DFT results

interstitial W impurity in hydrogenated silicon carbonitride dielectric (amorphous SiCN:H, [H] = 39 at.%), in the 0 charge state, mean over the most stable site of each cell | DFT-r2SCAN (remark: this method missed its lab check; the glass is a bond-switching model) | distance between W and the closest atom: 1.70 Å
CH3CH2I* → C2H5* + I* on Ir(111) at a MeCp precoverage of 1.9 nm⁻², supercell area of 1.61 nm² | RPBE//rev-vdW-DF2 (remark: the clean surface's cell may differ in width; further bonds break past the saddle) | transition-state energy relative to that on the clean surface, both referenced to the gas phase: 0.72 eV